Simulation summary

- Ge-I, F(i) center, at the measured lattice, charge -1, Td symmetry: r2SCAN meta-GGA (remark: the cell may be too small; may depend on the cell's size and k-points) ⟨d(F–Ge)⟩ over 4 Ge neighbors of the defect F 2.416 Å, net integrated spin magnetization 0 μB